Calculated properties

MnYSi [Pnma, no. 62], neutral Y vacancy, 24-atom cell
functional: HSE06
near-Fermi-level density of states (DOS, window half-width ≈ 0.4 eV): 0.425 states/eV per atom
spin polarisation near the Fermi level: 7.97 %
total spin magnetic moment of the cell: 0.521 μB
maximum local spin moment: 4.220 μB

Ga₇P₃AsSb₃ [Cm, no. 8], neutral O at an interstitial site, 42-atom cell
functional: HSE06
calculated energy separation between the highest filled and lowest empty states: 0.047 eV

Zn₃LaMg₂ [P6/mmm, no. 191], Mg-site Cd, 1 in 12
functional: r2SCAN
near-Fermi-level density of states (DOS, window half-width ≈ 0.4 eV): 0.402 states/eV per atom

ZnCu₂SiS₃Se [Cm, no. 8], (0 1 0) surface, 14.8 Å film
functional: HSE06
calculated min. direct gap: 2.639 eV